DFT results

Within r2SCAN meta-GGA, an O atom (bonded to 1 In and 3 Ga; 3.67 Å from the defect) at interstitial H (charge -1; as a hydroxyl; nearest metals Ga at 2.4 Å, Zn at 2.5 Å, Zn at 2.9 Å, Zn at 2.9 Å and Ga at 3.1 Å) in amorphous InGaZnO4 (cooled at 3 K/ps) (remark: not checked against measurements; a learned potential made the glass; metals trap two of the electrons, and in HSE06 such forms are almost never as stable as charge +1; without the cell's charged background, about 0.2 eV higher per unit of positive charge; with the core hole its sign may differ) is found to have an initial-state O 1s core-level binding energy shift relative to the O average in the defect-free film of -0.39 eV and a change in the atom's initial-state O 1s binding energy on introducing the defect of -0.15 eV. The ligand transfer O* + CCl4 → O-CCl3* + Cl*, which hands Cl to a top Al atom (originally bonded to 3 O) on a-Al2O3 surface, no adsorbates (surface area of 1.11 nm² per cell) was studied in rev-vdW-DF2//r2SCAN+rVV10 (remark: not checked against measurements; one patch of a glass that a learned potential made), where its adsorption energy before reaction (negative if bound) equals -0.57 eV and its ΔE from the separated reactants to the product equals -2.19 eV. dissociative electron ionisation of an isolated PdOCl molecule giving neutral PdO, Cl⁺ and 2 outgoing electrons was studied in CCSD(T)//ωB97X-D3(BJ) (remark: not checked against measurements), where its thermodynamic threshold energy at 0 K equals 16.02 eV. Cl_i in a-Ga-Zn-O (Ga:Zn = 2:1) (site where it relaxes to chloride at q = -1, with a Cl–Zn bond of 2.29 Å and a Cl–Ga bond of 2.42 Å, Fermi level at the CBM, referenced to ½Cl2) was studied in HSE06 (relaxed in HSE06) (remark: a learned potential made the glass; not checked against measurements; one site in one model), where its charged-state formation energy (q = -1) equals -1.10 eV. MoOCl2 adsorbed on Mo(110) was studied in rev-vdW-DF2 (remark: this method missed its lab check on binding energies; some starts fell apart, so it may be short-lived), where its harmonic Gibbs free energy of adsorption at 10 Pa and 200 °C equals -3.61 eV, its harmonic Gibbs free energy of adsorption at 10 Pa and 300 °C equals -3.31 eV and its harmonic Gibbs free energy of adsorption at 10 Pa and 400 °C equals -3.02 eV. a Si₂Ge≡Si• centre near the HfO2/SiO2/Si0.75Ge0.25(001) interface, Si0.75Ge0.25 pseudomorphically strained to Si (0.4 Å into the Si0.75Ge0.25 from interface 1, the upper (001) face of Si0.75Ge0.25 against SiO2, total charge 0, reaction: Si• + H2O → Si-OH + H) was studied in HSE06 hybrid DFT (remark: one path at one site in one model; the released atom ends up bonded, not free; the start differs between HSE06 and r2SCAN; not checked against measurements), where its initial-state energy on the reaction path, measured from the bare neutral dangling bond and isolated H2O equals -0.09 eV. A vacancy on the O sublattice in ZnO (zinc oxide) (energetically preferred configuration in each charge state) was studied in HSE06 hybrid DFT (remark: not checked against measurements), where its (+2/0) charge transition level above the VBM at -1.5% hydrostatic volume change equals 1.594 eV, its (+2/0) charge transition level above the VBM at +1.5% hydrostatic volume change equals 1.896 eV, its defect level E(+2/0) − Ev, (001) biaxial strain of -2% equals 1.497 eV, its defect level E(+2/0) − Ev, (001) biaxial strain of +2% equals 2.013 eV, its ε(+2/0) − E_VBM under [100] uniaxial stress at -1% strain equals 1.697 eV and its ε(+2/0) − E_VBM under [100] uniaxial stress at +1% strain equals 1.770 eV. Within transition-state theory on r2SCAN+rVV10, the reaction [C6H6N]* + Hf(OtBu)4 → OtBu* + [C6H6N]Hf(OtBu)3 (Hf(OtBu)4 = tetrakis(tert-butoxo)hafnium) at a full inhibitor layer of aniline (bound by aniline + OH* → C6H6N* + H2O; 4.2 per nm²), less one molecule per cell, on amorphous HfO2 with 6.7 OH per 100 Å² of surface (supercell area 1.19 nm², p_gas = 10 Pa) (remark: not checked against measurements; an unconfirmed saddle; crowded by its periodic images; one patch of a glass that a learned potential made; with estimated vibrations) is found to have a log10 of the pre-exponential factor for the reaction from the adsorbed state in s⁻¹ at 250 °C of 10.9 and a log10 of the first-order rate constant for reaction of the adsorbed species, in s⁻¹, at 250 °C of -6.3. CH3 adsorption on Si(100)-2×1 with a single H on each atom of every dimer (adsorbed without dissociation, 0.85/nm²) was studied in r2SCAN+rVV10 (remark: at best metastable, as a reacted form is lower in r2SCAN+rVV10; a bond of the surface opens), where its deformation energy of the substrate equals 2.67 eV, its adsorbate contribution to the deformation energy equals 0.36 eV, its interaction energy between the deformed adsorbate and the deformed surface equals -4.06 eV, its nonlocal dispersion contribution to the adsorption energy equals -0.12 eV, its zero-point vibrational energy difference upon adsorption equals 0.17 eV and its largest harmonic wavenumber of the adsorbed species equals 3102 cm⁻¹. the gas-phase dissociative ionization e⁻ + HfOI2 → HfI2 + O⁺ + 2 e⁻ was studied in r2SCAN-D4//ωB97X-D3(BJ) (remark: not checked against measurements), where its thermodynamic threshold energy at 0 K equals 21.34 eV. Within RPBE ΔSCF on r2SCAN+rVV10 geometries, an O atom (in C5H7O2; bonded to C, and to Ru of the surface; O-C 1.25 Å, O-surface Ru 2.13 Å) of the adsorbed product of the step Cu(acac)2 → Cu(acac)* + acac* on Ru(0001) (clean surface) (surface coverage 0.99 nm⁻²) (remark: its lab check passed, but had no case like this; the product may have lower forms) is found to have an O 1s core-electron binding energy (CEBE) from EF on a scale anchored to one measured line of 531.22 eV. A C atom (bonded to 3 H and O; one of 2 alike) of gaseous dimethoxydimethylsilane (SiMe2(OMe)2) (molecule in isolation) was studied in r2SCAN+rVV10, where its shortest C-H bond distance equals 1.09 Å, its largest bond length d(C–H) equals 1.10 Å and its C–O bond length equals 1.42 Å. Within r2SCAN meta-GGA, cubic InP (indium phosphide) (F-43m) ([110] compression with full transverse and shear relaxation) (remark: past the first instability in r2SCAN) is found to have a d(In–P) of the most stretched bond at compressive strain εc = 14% of 2.530 Å, a d(In–P) of the most stretched bond at compressive strain εc = 16% of 2.525 Å, a d(In–P) of the most stretched bond at compressive strain εc = 18% of 2.522 Å, a d(In–P) of the most stretched bond at compressive strain εc = 19% of 2.524 Å, a d(In–P) of the most stretched bond at compressive strain εc = 20% of 2.529 Å and a d(In–P) of the most stretched bond at compressive strain εc = 20.5% of 2.531 Å. An As dopant on a Ga site in GaN (gallium nitride) (neutral charge state) was studied in r2SCAN + T-matrix (remark: not checked against measurements), where its ν_res for phonon scattering equals 3.2 THz. A defect pair of a C dopant on a Si site and a Hf dopant on a Si site in quartz (silica) (P3221) (charge 0, C1 symmetry, local vibrational mode: the 4th highest of 5, in a phonon gap) was studied in r2SCAN meta-GGA (remark: the structure may be metastable in r2SCAN), where its fraction of the mode's kinetic energy on one O atom 1.36 Å from the defect C atom equals 0.04, its mode kinetic energy fraction on the 3rd-largest contributor of 3 nearby Si atoms equals 0.03 and its tilt of the defect C atom's oscillation direction away from the c-axis equals 81 °. Within transition-state theory on rev-vdW-DF2//r2SCAN+rVV10, MoCl5 adsorbed on a full inhibitor layer of acetic acid (bound by AcOH → C2H3O2* + H*; 3.2 per nm²), less one molecule per cell, on clean TiSi2(001) with the C54 structure (supercell area 1.57 nm², p_gas = 10 Pa) (remark: not checked against measurements; the slab has a lower form; with estimated vibrations) is found to have a base-10 logarithm of the equilibrium fractional coverage of the intact adsorbate at 400 °C, without reactions of 0.0.